Computed values

[PBE0-D3(BJ)//ωB97X-D3(BJ)] gas-phase dissociative electron attachment e⁻ + TiCl(NMe2)2 → TiCl(NMe2)⁻ + NMe2 (remark: not checked against measurements; a ground state's spin is unsure): thermochemical onset at 0 K = 2.85 eV
[r2SCAN-D4//ωB97X-D3(BJ)] gas-phase dissociative electron attachment e⁻ + SnMe(NH2)3 → Sn(NH2)3 + CH3⁻ (remark: not checked against measurements): thermochemical onset at 0 K = 2.54 eV